Computed values

Q: What does DFT-r2SCAN give for a (110)-oriented surface of tetragonal Zn2CuTa [P4/mmm] (5.9 Å thin film)?
A: The surface energy γ is 1.99 J/m^2.

Task: estimate the EAM (force field) result for the (010) surface of Co4PdNi [Amm2] (5.1 Å film).
Answer: surface energy γ 2.05 J/m^2

Task: estimate the DFT-PBEsol result for a (110)-oriented surface of tetragonal Mn2NbTa3 [P4/mmm] (8.7 Å thin film).
Answer: surface energy γ 2.84 J/m^2

Q: What does EAM (force field) give for a (010)-oriented surface of orthorhombic AlTa3 [Cmcm] (9.5 Å thin film)?
A: The surface energy γ is 1.68 J/m^2.

Task: estimate the DFT-r2SCAN result for a (11-20)-oriented surface of rhombohedral Al4Cu2Ti [R3m] (5.6 Å thin film).
Answer: surface energy γ 1.28 J/m^2

Q: What does DFT-PBEsol give for a (100)-oriented surface of tetragonal Zn4Pd2Y [P42/mnm] (3.7 Å thin film)?
A: The surface energy γ is 1.52 J/m^2.

Q: What does CHGNet 0.3.0 (machine-learned potential) give for the (0001) surface of Mn2Ga2Si [P-3m1] (5.0 Å film)?
A: The surface energy γ is 0.60 J/m^2.

Q: What does DFT-HSE06 give for the (10-11) surface of Mg4Au2Sn [R-3m] (11.9 Å film) (remark: doubtful: it includes the strain energy of another functional's geometry)?
A: The surface energy γ is 0.79 J/m^2.

Q: What does DFT-PBEsol give for the (110) surface of TiRuRhAl [F-43m] (4.3 Å film)?
A: The surface energy γ is 2.53 J/m^2.

Q: What does r2SCAN+SOC give for a (110)-oriented surface of tetragonal CuAu2Ta [P4mm] (8.1 Å thin film) (remark: doubtful: it includes the strain energy of another functional's geometry)?
A: The surface energy γ is 1.73 J/m^2.

Q: What does DFT-r2SCAN give for the (11-20) surface of CaZnAsH [R-3m] (10.2 Å film)?
A: The surface energy γ is 0.73 J/m^2.

Task: estimate the DFT-HSE06 result for a (100)-oriented surface of orthorhombic Ti2BN [Cmcm] (6.2 Å thin film) (remark: doubtful: it includes the strain energy of another functional's geometry).
Answer: surface energy γ 3.16 J/m^2

Task: estimate the DFT-PBEsol result for a (100)-oriented surface of orthorhombic InZnNO [Pca21] (8.8 Å thin film).
Answer: surface energy γ 1.14 J/m^2

Q: What does DFT-r2SCAN give for a (10-11)-oriented surface of rhombohedral Al6AuLa2Ge4 [R-3m] (3.7 Å thin film)?
A: The surface energy γ is 1.04 J/m^2.

Q: What does rMS-RPBEl give for a (100)-oriented surface of tetragonal FePdOTe [P4/nmm] (7.7 Å thin film) (remark: doubtful: it includes the strain energy of another functional's geometry)?
A: The surface energy γ is 0.54 J/m^2.

Q: What does DFT-r2SCAN give for a (110)-oriented surface of tetragonal MnTa4 [I4/m] (5.1 Å thin film)?
A: The surface energy γ is 2.98 J/m^2.